Formula & Space group & System & Functional & Remark & Result \\
\hline
Ac4N2O2BrCl & No. 21 & - & DFT-LDA & doubtful & hole effective mass mh* harmonically averaged over directions 1.329 mₑ \\
Cs2PbSe2O8 & R-3m & - & DSH & - & computed minimum direct energy gap 7.407 eV \\
AgAlSn & F-43m & on the lattice of PtAlSn & PET-OMat-S (machine-learned potential) & - & minimum optical phonon frequency ω_min at the Γ point (imaginary modes negative) 167.2 cm^-1 \\
CdCo3O4 & P-4m2 & - & HSE06 hybrid DFT & not the ground state & bulk modulus B0 134 GPa \\